Compound & Symmetry & Functional & Energy of formation [eV/atom] \\
\hline
orthorhombic BiO$_{4}$Ta & #65 & AM05 & -2.08 \\